DFT results

Formula	Case	Method	Remark	Gibbs energy of the product complex relative to the separated reactants (25 °C) [kJ/mol]
the aqueous cleavage of the Ti-O bond of Ti(OSiH3)2(OH)-OSiH3 (a cluster model of a silicate of Ti) by HF	3 further explicit waters, etchant at 1 mol/L, a path on which the metal first binds the new group	r2SCAN-D4/SMD//B3LYP-D4	this method missed its lab check; includes the metal's uptake of water; the metal may hold too few waters; forms with a further bridge, which can be much lower, were left out	-8.3
reaction of the HF2⁻ anion with Ti(OH)2F–OTi(OH)3 (model compound for TiO2) that cleaves the Ti–O linkage in water	explicit solvation by 3 further H2O, 1 mol dm⁻³ etchant, mechanism in which the metal first coordinates the new ligand	PBE0-D3(BJ)/SMD//B3LYP-D4	this method missed its lab check; includes the metal's uptake of water; the metal may hold too few waters; forms with a further bridge, which can be much lower, were left out	-34.8
oxidation of the Si–Ge bond in SiGe (modeled by the cluster SiH(OH)2-GeH3) by H2O2 combined with HCl in aqueous solution	microsolvated by 3 additional waters, 1 M etchant with its components preassociated, oxidation via a stepwise route	LC-ωPBE-D3(BJ)/SMD//B3LYP-D4	this method missed its lab check	-466.5
aqueous cleavage of the B-O bond of B(OH)2-OPO(OH)2 (a cluster model of borophosphosilicate glass) by H3PO4	microsolvated by 3 extra waters, 1 mol/L etchant, associative route	ωB97M-V/SMD//B3LYP-D4	this method missed its lab check	0.8
Si–Si bond scission in Si(OH)3-Si(SiH3)2GeH3 (SiGe cluster model) by aqueous F⁻	microsolvated by 3 extra waters, 1 mol/L etchant, associative route	PBE0-D3(BJ)/SMD//B3LYP-D4	this method missed its lab check	-51.6
aqueous-phase Si–N bond cleavage by H2O in the silicon nitride model cluster SiF3-N(SiH3)2	no additional explicit H2O molecules, 1 mol/L etchant, associative route	r2SCAN-D4/SMD//B3LYP-D4	this method missed its lab check	-19.3
reaction of the HF2⁻ anion with GaCl2(H2O)–NHGa(OH)2(H2O) (model compound for GaN) that cleaves the Ga–N linkage in water	explicit solvation by 3 further H2O, 1 mol dm⁻³ etchant, mechanism in which the metal first coordinates the new ligand	ωB97M-V/SMD//B3LYP-D4	this method missed its lab check; includes the metal's uptake of water; the metal may hold too few waters; forms with a further bridge, which can be much lower, were left out	-43.2
aqueous cleavage of the Al-O bond of Al(OH)2(H2O)-OSi(OH)3 (a cluster model of a silicate of Al) by acetic acid	explicit solvation by 3 further H2O, 1 mol dm⁻³ etchant, mechanism in which the metal first coordinates the new ligand	PBE0-D3(BJ)/SMD//B3LYP-D4	this method missed its lab check; includes the metal's uptake of water; the metal may hold too few waters; forms with a further bridge, which can be much lower, were left out	-10.2
Si–O bond cleavage in the borosilicate glass cluster model Si(OH)3–OB(OH)3⁻ by aqueous H2F3⁻	microsolvated by 3 extra waters, 1 mol/L etchant, associative route	ωB97M-V/C-PCM//B3LYP-D4	this method missed its lab check; continuum solvation is poor at so high a charge	-7.2
cleavage of the Si–Si bond in the Si cluster model Si(OH)3-SiH2SiH3 by aqueous OH⁻	microsolvated by 3 extra waters, 1 mol/L etchant, associative route	r2SCAN-D4/SMD//B3LYP-D4	this method missed its lab check	-111.1
wet-etch step in which H3PO4 in water breaks the Ta-O bond of the Ta2O5 cluster model TaO(OH)2-OTaO(OH)2	explicit solvation by 6 further H2O, 1 mol dm⁻³ etchant, mechanism in which the metal first coordinates the new ligand	PBE0-D3(BJ)/SMD//B3LYP-D4	this method missed its lab check; includes the metal's uptake of water; the metal may hold too few waters; forms with a further bridge, which can be much lower, were left out	-77.7
aqueous-phase hydrolysis of the In-P linkage by water in the In(OH)2(H2O)-PH2 cluster representing InP	1 additional explicit water molecule(s), neat water, hydrolysis pathway	ωB97M-V/SMD//B3LYP-D4	this method missed its lab check; includes the metal's uptake of water; the metal may hold too few waters	34.3
aqueous-phase hydrolysis of the In-As linkage by water in the In(OH)2(H2O)-AsH2 cluster representing InAs	1 additional explicit water molecule(s), neat water, hydrolysis pathway	PBE0-D3(BJ)/SMD//B3LYP-D4	this method missed its lab check; a structure keeps a stray imaginary mode; includes the metal's uptake of water; the metal may hold too few waters	65.2
the aqueous cleavage of the Si-N bond of Si(OSiH3)3-NHSiH3 (a cluster model of silicon oxynitride) by H2F3⁻	3 further explicit waters, etchant at 1 mol/L, associative path	LC-ωPBE-D3(BJ)/SMD//B3LYP-D4	this method missed its lab check	-12.4
HO2⁻ cleavage of the Si–N bond in Si(NHSiH3)2(NH2)–NH2 (Si3N4 cluster model) in aqueous solution, without O–O bond scission	microsolvated by 3 extra waters, 1 mol/L etchant, associative route	LC-ωPBE-D3(BJ)/SMD//B3LYP-D4	this method missed its lab check	-38.0
reaction in water in which HF, acting with H3PO4, cleaves the Si–O bond of a Si(OSiH3)3-OSiH3 cluster used to model SiO2	3 extra explicit H2O, [preassociated etchant] = 1 M, associative mechanism	LC-ωPBE-D3(BJ)/SMD//B3LYP-D4	this method missed its lab check	27.6